Interstitial O in α-quartz SiO2 (space group P3221) (charge -2) was studied in DFT-r2SCAN (remark: such values missed their lab check), where its O 1s E_B(defective) − E_B(pristine) in the initial-state picture for an atom 0.0 Å from the defect centre equals -4.08 eV, its O 1s E_B(defective) − E_B(pristine) in the initial-state picture for an atom 2.3 Å from the defect centre equals -3.86 eV, its O 1s E_B(defective) − E_B(pristine) in the initial-state picture for an atom 2.4 Å from the defect centre equals -3.27 eV, its initial-state O 1s BE shift vs. pristine bulk (one atom at 2.5 Å from the defect center, lower-valued of 2 distinct environments there) equals -2.65 eV, its initial-state O 1s core-level shift (CLS, binding-energy scale) from pristine bulk for one atom in the shell 2.5 Å from the defect center, higher in value of the shell's 2 site classes equals -2.49 eV and its O 1s E_B(defective) − E_B(pristine) in the initial-state picture for an atom 2.8 Å from the defect centre equals -1.77 eV.
Interstitial Rh in monoclinic HfO2 (space group P21/c) (charge +3) was studied in DFT-r2SCAN (remark: such values missed their lab check), where its initial-state ΔE_B(O 1s) w.r.t. perfect crystal (avg. of 2 atoms at r = 2.0 Å from defect center, lower-valued of 2 site types at this r) equals 1.46 eV, its mean O 1s BE shift vs. defect-free bulk in the initial-state approximation (2 atoms 2.0 Å from the defect centre, higher-valued of 2 groups at this distance) equals 1.64 eV, its ΔE_B(O 1s) relative to the perfect crystal (initial state, mean of 2 atoms 2.2 Å from the defect centre) equals 1.30 eV, its ΔE_B(O 1s) relative to the perfect crystal (initial state, mean of 2 atoms 3.1 Å from the defect centre) equals 0.47 eV, its O 1s E_B(defective) − E_B(pristine) in the initial-state picture for an atom 3.4 Å from the defect centre equals 0.47 eV and its ΔE_B(O 1s) relative to the perfect crystal (initial state, mean of 2 atoms 4.1 Å from the defect centre) equals 0.86 eV.